DFT results

Zn4CdSe4Te (R3m)
functional: r2SCAN+SOC
enthalpy of formation: -0.72 eV per atom

ScZnCoGa (F-43m)
functional: WC
enthalpy of formation: -0.32 eV per atom

ordered SiSe1.5S0.5 (C2)
functional: PET-OMAD-S (machine-learned potential)
enthalpy of formation: -0.47 eV per atom

Al2Co (I4/mmm)
functional: r²SCAN
enthalpy of formation: -0.39 eV per atom

PdY2Ge (Amm2)
functional: OFR2
enthalpy of formation: -0.94 eV per atom

In5Mg3Pt4 (P-43m)
functional: OFR2
enthalpy of formation: -0.61 eV per atom

Ti3Fe2Ga (P4/mmm)
functional: vdW-DF-cx
enthalpy of formation: -0.46 eV per atom

Cu6NiRh (P4/mmm)
functional: LDA
remark: doubtful: it includes the strain energy of another functional's geometry
enthalpy of formation: 0.06 eV per atom